DFT results

We ran r2SCAN+rVV10 on SnFe2AgC2O4F12 in C2/m (remark: the magnetic order is undecided) and found that its net magnetization is 0.41 μ_B/atom. We ran PBEsol on the (001) surface plane of manganese iron boride MnFe2B in Pnma and found that its E_vac − EF is 4.29 eV. When the barium zirconium molybdenum oxide Ba2ZrMoO6 in Cm is calculated with r2SCAN+U, the D_calc is 6.51 g cm⁻³ and the E_hull (compound itself excluded from the hull) is 1 meV per atom. When RbNa2P in Fm-3m is calculated with LAK, the formation energy from the elements is -0.35 eV atom⁻¹. When LiHgBi in Pnma is calculated with r2SCAN+D4, the bulk modulus is 29 GPa. We ran r2SCAN+U on the nickel cobalt molybdenum oxide Ni2CoMoO6 in Cc and found that its formation energy from the elements is -1.50 eV atom⁻¹. When the barium cadmium phosphide BaCd2P2 in P-3m1 is calculated with HSEsol, the formation energy from the elements is -0.71 eV atom⁻¹. When SrNi4Si in C2/m is calculated with r2SCAN, the formation energy from the elements is -0.20 eV atom⁻¹. We ran HSEsol on the barium silver phosphide BaAgP in P6_3/mmc and found that its calculated minimum direct band gap is 1.18 eV, its calculated band gap in the presence of spin-orbit coupling is 0.63 eV, its D_calc is 6.06 g cm⁻³ and its E_hull (compound itself excluded from the hull) is -81 meV per atom. We ran r2SCAN on the (001) surface of Rh2O3 in Immm and found that its surface energy is 1.13 J/m2. When the (401) surface of InSn3Sb in C2/m is calculated with r2SCAN+rVV10, the E_vac − EF is 4.57 eV. We ran r2SCAN+rVV10 on the (041) surface of VTe3 in Cmcm and found that its surface energy is 0.29 J/m2. When the calcium zinc uranium oxide CaZnUO5 in Pmmn is calculated with r2SCAN, the D_calc is 6.95 g cm⁻³, the E_hull (compound itself excluded from the hull) is 110 meV per atom and the energy of cohesion is 5.81 eV atom⁻¹. When the manganese gallium aluminum arsenide MnGaAl2As4 in I-42m is calculated with r2SCAN, the formation energy from the elements is -0.42 eV atom⁻¹. We ran r2SCAN+rVV10 on YLa2B3N6 in P-1 and found that its shear modulus of elasticity is 71 GPa and its E is 181 GPa. We ran HSE06 on the cadmium indium selenide Cd3In4Se9 in C2 and found that its calculated VBM–CBM gap is 1.67 eV. We ran r2SCAN+rVV10 on GaGe in F-43m (no spin) and found that its calculated VBM–CBM gap is 0.00 eV. When CaLaMnC2 in Pnma is calculated with r2SCAN, the mean atomic volume is 17.4 A^3/atom. We ran HSE06 on the barium lanthanum protactinium oxide Ba2LaPaO6 in Fm-3m and found that its calculated minimum direct band gap is 5.02 eV. We ran r2SCAN on the iridium indium boride Ir3InB2 in P-62m and found that its mean atomic volume is 13.0 A^3/atom. When MnS2C2N2 in C2/m is calculated with r2SCAN+rVV10, the shear modulus of elasticity is 11 GPa and the E is 29 GPa. When the yttrium scandium protactinium oxide YScPa2O8 in P-42m is calculated with r2SCAN, the shear modulus of elasticity is 76 GPa and the E is 201 GPa. When the manganese fluoride MnF3 in R-3 is calculated with r2SCAN+U, the calculated minimum direct band gap is 0.79 eV. We ran r2SCAN on YFeO3 in R3c and found that its bulk modulus is 147 GPa.